DFT results

* the reaction Ti(CH3)2* + H* → Ti(CH3)* + CH4* on Si-terminated C49-TiSi2(021) (axes a < c < b): r²SCAN+rVV10//rev-vdW-DF2 (remark: this method puts whole depositions too far uphill; a bond is so stretched that an adsorbate may be little more than its pieces) ΔE of reaction with adsorbates at infinite separation 0.03 eV